Calculated properties

When a surface Pt atom (bonded to 9 Pt, and to Ru of the adsorbate; 0.8 Å below the adsorbate-free surface's top heavy atom) beside the adsorbed product of the step RuCp2 → C10H9Ru* + H* (RuCp2 dissociates at a C-H bond of a ring) on (2×2) phase of fcc-site O on Pt(111) at 1/4 ML coverage (θ = 0.94 nm⁻²) is calculated with RPBE ΔSCF on r2SCAN+rVV10 geometries (remark: its lab check passed, but had no case like this; the program warned about the relaxation's electronic state; the product may have lower forms), the Pt 4f7/2 binding energy (referenced to the Fermi level, calibrated to one measured line) is 70.81 eV and the Pt 4f7/2 BE shift from the substrate signal is -0.25 eV.
We ran r2SCAN meta-GGA on a near-interface Ge dangling bond with three Ge back-bonds at HfO2/Ge(001) (0.7 Å into the Ge from interface 2, the lower (001) face of Ge against HfO2, total charge 0, reaction: Ge-H + HF → Ge-F + H2) (remark: one path at one site in one model; an end point may not be fully relaxed; more than one step, with one saddle converged; HSE06 and r2SCAN have different tops; not checked against measurements) and found that its transition-state energy E_TS referenced to the isolated neutral passivated dangling bond and HF(g) is 0.59 eV.
When the gas-phase RuCl2(CO)2 + CH4 → RuH(CH3)Cl2(CO)2 oxidative addition transition state (step 2 of 2 along the singlet reaction coordinate) is calculated with ωB97X-D3(BJ), the imag. freq. (abs. value) is 295 1/cm and the net charge of the first reactant fragment from Hirshfeld population analysis is 0.01 e.
We ran r2SCAN meta-GGA on an O atom (bonded to 2 In and 2 Zn at 1.94 to 2.24 Å) in amorphous indium gallium zinc oxide with an atomic ratio of In:Ga:Zn = 2:1:3 (defect-free quenched configuration #4) (remark: such values missed their lab check; a learned potential made the glass) and found that its ¹⁷O quadrupole coupling constant (C_Q) is 2.25 MHz and its quadrupole asymmetry parameter η is 0.62.
When a Si atom (in C3H9Si; bonded to 3 C, and to O of the surface) of reacted SiMe3Cl (split into C3H9Si (on O) and Cl (on Zr)) on hydroxylated m-ZrO2(001) slab with 7.5 bridge-bonded OH per nm² of surface (θ = 0.93 nm⁻²) is calculated with HSE06 ΔSCF on r2SCAN+rVV10 geometries (remark: not checked against measurements; other products may be lower), the Si 2p3/2 BE shift referenced to Si attached to 3 C and one Cl in chlorotrimethylsilane vapor is -1.14 eV.
When a Si vacancy near the SiO2/Si0.75Ge0.25(110) interface (Si0.75Ge0.25 strained to Si) (in the Si0.75Ge0.25, 2.9 Å away from interface 1, site bonded to 2 germanium and 2 silicon atoms) is calculated with HSE06 hybrid DFT (remark: one site in one model), the integrated spin density in charge state -2 is 0.00 Bohr magnetons and the d_min(Si–Si) across the vacancy, q = -2 is 2.46 Å.
When an O atom (bonded to 4 In; 3.40 Å from the defect) at an O vacancy holding two H (charge 0; as two H on metals; the missing O was bonded to 1 In, 1 Ga and 1 Zn; nearest metals Ga at 1.7 Å, Zn at 2.1 Å, In at 2.2 Å, Zn at 3.4 Å and Ga at 3.5 Å) in amorphous In-Ga-Zn oxide (In:Ga:Zn = 2:1:2) is calculated with HSE06 on r2SCAN geometries (remark: such values missed their lab check; a learned potential made the glass), the ¹⁷O quadrupole coupling constant (C_Q) is -2.67 MHz.
We ran binary-encounter-Bethe (BEB) theory on G0W0 levels//ωB97X-D3(BJ) on gaseous S(O)H (name: hydridooxosulfur) (remark: this method missed its lab check) and found that its maximum total electron-impact ionization cross section is 5.24 Å².
We ran r2SCAN on HSE06 geometries on Sc_{Si}-O_{C} in 4H-carborundum (P63mc, hexagonal) (4H polytype, charge 0, spin 1/2, on the hexagonal site of C and the quasi-cubic site of Si, about C1 symmetry, nucleus: Si with 4 C at 1.87 to 1.89 Å, 2.92 Å from the atom with the most spin) (remark: the isotropic part lacks core polarization) and found that its isotropic part of the ²⁹Si hyperfine tensor is -51.0 MHz and its ²⁹Si anisotropic HFCC A_aniso (A∥ = A_iso + 2A_aniso) is -3.46 MHz.
We ran harmonic transition-state theory on r2SCAN+rVV10//rev-vdW-DF2 on the elementary step ScCl3* → ScCl2* + Cl* on Al3Sc(111) (Al/Sc termination, CH3CH(CH2)CH3 precoverage 3.4 nm⁻²) (in-plane cell area 1.16 nm²) (remark: the same calculation in rev-vdW-DF2 missed its lab check on clean surfaces' barriers; the layer rearranges into a higher form than its reference, and a lower one may exist; the saddle has no imaginary mode on a rigid slab; may be too fast, as any rise to the separated fragments isn't counted) and found that its log10 of the forward rate constant in s⁻¹ at 200 °C is 6.2, its log10 of the forward rate constant in s⁻¹ at 300 °C is 7.3 and its log10 of the forward rate constant in s⁻¹ at 400 °C is 8.1.
We ran PBEsol on HSE06 geometries on Sr on Hf's site next to a vacancy of O in monoclinic HfO2 (P21/c) (charge +1, spin 1/2, on the O site with 3 Hf at a mean 2.08 Å, about C1 symmetry, nucleus: O with 3 Hf at 2.04 to 2.20 Å, 2.97 Å from the atom with the most spin) (remark: this charge is never the stable one) and found that its ¹⁷O hyperfine coupling (A_xx + A_yy + A_zz)/3 is -1.77 MHz, its anisotropic part b of the ¹⁷O hyperfine interaction (A∥ = a_iso + 2b) is -4.97 MHz, its ¹⁷O NQCC is 1.02 MHz and its Voronoi atomic spin population ρ is 0.031 electrons.
We ran PBE0-D3(BJ) on r2SCAN+rVV10 geometries on one NO molecule in glassy As2Se3 (at one supercell's bottleneck, with a closest N–Se contact of 2.61 Å and its centre 2.4 Å from the nearest atom of the empty host) (remark: not checked against measurements; a learned potential made the glass; the search can miss sites where the gas takes an electron or reacts) and found that its gas permeation barrier, taken as the maximum insertion energy along the easiest path through the glass with respect to the free gas is 0.61 eV and its energy barrier for diffusion along the easiest path through the glass (highest point minus lowest-energy site) is 0.77 eV.
We ran HSE06 on r2SCAN geometries on a Zn atom (neighbours O at 1.90, 1.92, 1.95 and 2.33 Å; nearest metal Zn at 2.81 Å; 2.64 Å from the defect) at an O vacancy (charge +2; the missing O was bonded to 2 In and 2 Zn; nearest metals In at 2.4 Å, In at 2.5 Å, Zn at 2.6 Å, Zn at 2.6 Å and Zn at 3.4 Å) in a-InZnO (In:Zn = 1:5) (remark: such values missed their lab check; a learned potential made the glass) and found that its ⁶⁷Zn C_Q is 38.9 MHz and its quadrupole asymmetry parameter η is 0.57.
We ran harmonic transition-state theory on optB88-vdW//rev-vdW-DF2 on the reaction Si2H6* → 2 SiH3* on Co/Si-terminated CoSi(100) precovered with 1.9 (Cp) per nm² (in-plane cell area 1.56 nm²) (remark: the same calculation in rev-vdW-DF2 missed its lab check on clean surfaces' barriers) and found that its log10(k_rev/s⁻¹) at 300 °C, per site at unit coverages is 6.1 and its log10 of the reactive sticking coefficient at 300 °C, neglecting site blocking by the layer is 0.0.
When H_{i}-Ca_{Ga} in β-gallia (C2/m, monoclinic) (charge +1, spin 1/2, on the Ga site with 6 O at a mean 2.00 Å, about C1 symmetry, nucleus: Ca with 6 O at 2.14 to 2.31 Å, part of the defect, 2.31 Å from the atom with the most spin) is calculated with r2SCAN on HSE06 geometries (remark: the isotropic part lacks core polarization), the isotropic hyperfine coupling constant a_iso of ⁴³Ca is 2.74 MHz and the anisotropic ⁴³Ca hyperfine constant b (A∥ = a + 2b) is -0.37 MHz.
We ran r2SCAN+rVV10 on the band of the torsion of OH bonded to Si (one mode per cell) at the reacting site after the step O-HfBr3* + NH3 → O-HfBr2(NH2)* + HBr (earlier: HfBr4 binds at O-H and loses Br as HBr) on hydroxylated α-cristobalite SiO2(101) (single silanols, 4.9 OH/nm²) (in-plane cell area of 1.6 nm²) (remark: not checked against measurements; the product may have lower forms) and found that its IR intensity per cell with the field normal to the surface is 0.0 km/mol.
We ran r2SCAN meta-GGA on an O vacancy with added 2 F near the interface of SiO2 on Si0.5Ge0.5(001) strained to Si (0.3 angstroms inside the Si0.5Ge0.5 from interface 1) (remark: one site in one model; not checked against measurements) and found that its E_pass (vs. F2 molecules, E_F at Si0.5Ge0.5 midgap, exothermic if negative) is -8.29 eV and its passivation reaction energy (negative if exothermic) from 2 HF, releasing H2 (Fermi level at mid-gap of Si0.5Ge0.5) is -2.65 eV.
We ran r2SCAN on HSE06 geometries on an Au_{i} center in gallium(III) nitride (charge 0, spin 1/2, about C1 symmetry, nucleus: Ga with 4 N at 1.93 to 1.96 Å, 3.46 Å from the atom with the most spin) (remark: the isotropic part lacks core polarization; in a test radical the isotropic part was over 25% off the all-electron value) and found that its ⁶⁹Ga isotropic hyperfine coupling is 105 MHz and its ⁶⁹Ga anisotropic hyperfine parameter b (A∥ = a + 2b) is 4.46 MHz.
We ran rev-vdW-DF2 on Ru(C6H6)(chd) adsorbed on Al-terminated RuAl(100) precovered with 14.9 Al per nm² (1.61 nm² cell, chd: 1,3-cyclohexadiene) (remark: this method missed its lab check on clean surfaces; the layer is metastable) and found that its chemisorption or physisorption energy (negative if bound) is -0.83 eV and its change in adsorbate binding energy from the clean surface (positive = weakened, negative = strengthened) is -0.19 eV.
We ran HSE06 hybrid DFT on interstitial H near the interface of SiO2 on 4H-SiC(1-100) (1.8 Å into the amorphous SiO2 from interface 2, bonded to 1 O at charge +1, bonded to 1 O at charge -1) (remark: one site in one model; involves a charge that breaks a bond of the interface's own; the H stays a proton, with its electrons on the stack's own atoms; this method missed its lab check; includes rebonding) and found that its 1D configuration coordinate offset ΔQ, charge states +1/0 is 7.5 amu^½ Å.
When a C atom (in C5MoO5; bonded to O and Mo; one of 5 alike) of reacted Mo(CO)6 (split into C5MoO5 (on Ge and Si) and CO (on Si)) on bare Si0.5Ge0.5(100) slab with surface dimers buckled in a p(2 × 2) pattern (θ = 0.82 nm⁻²) is calculated with r2SCAN on r2SCAN+rVV10 geometries (remark: one random arrangement of the alloy; other products may be lower; less sure, as electrons probably drifted into a level that the hole pulls down), the final-state Bader charge of C, including the core-hole charge is 0.31 e and the Bader electrons gained by the adsorbate upon core-hole creation (overestimates the charge transfer) is 0.46.
When Mg_{Al}-Mg_{Al} in α-aluminium oxide (R-3c, rhombohedral) (charge +1, spin 3/2, about C1 symmetry, nucleus: Mg with 6 O at 1.90 to 2.28 Å, part of the defect, 2.01 Å from the atom with the most spin) is calculated with r2SCAN on HSE06 geometries (remark: the ground state is unsure), the ²⁵Mg NQCC is -7.28 MHz and the Voronoi atomic spin population ρ is 0.002 electrons.
When a Cl atom (bonded to Sn; one of 2 alike) of intact adsorbed SnCl4 on bare CoSi2(111), ending in a Si-Co-Si trilayer (coverage 0.91 per nm²) is calculated with PBEsol ΔSCF on r2SCAN+rVV10 geometries (remark: not checked against measurements; partly dissociated, with a bond stretched by over 18%; at best metastable, as a reacted form is lower), the ΔBE(Cl 2p3/2) vs. Cl bonded to Sn in SnCl4(g) (adsorbate-free surface work function Φ added) is -3.02 eV.
When HfO2:(Y,Mo) in the polar Pca2₁ phase, on 6.25% and 3.12% of cation sites respectively (zero stress, single Hf29Y2MoO64 SQS, single domain, axis 1 ∥ long axis, axis 3 ∥ P (fluorite reference)) is calculated with r2SCAN meta-GGA (remark: not checked against measurements), the 33 component of the piezoelectric stress tensor e is -1.43 C/m2, the 31 component of the piezoelectric stress tensor e is -2.28 C/m2, the 32 component of the piezoelectric stress tensor e is -1.68 C/m2, the 15 component of the piezoelectric stress tensor e is -0.33 C/m2 and the 24 component of the piezoelectric stress tensor e is 0.66 C/m2.